First-principles data

Crystal	Space group	Theory	Result
BaSc2S4	Cmcm	DFT-r2SCAN	elastic tensor component C44 38.3 GPa; elastic tensor component C55 42.6 GPa; elastic tensor component C66 49.5 GPa
C14H17N3O5	P-1	r2SCAN+rVV10	n(C 2p) per atom summed over filled states 2.7; occupied C 2p band center relative to the valence band maximum -5.26 eV; n(H 1s) per atom summed over filled states 0.6; occupied H 1s band center relative to the valence band maximum -6.17 eV; n(O 2p) per atom summed over filled states 4.7; occupied O 2p band center relative to the valence band maximum -3.55 eV